Computed values

r²SCAN+D4 predicts that Sb4Se3Te2S (space group Cm) (remark: doubtful: it includes the strain energy of another functional's geometry) has an energy of mixing from Sb4Se3Te3 and Sb4Se3S3 in the P-1 structure of 10.24 meV/atom.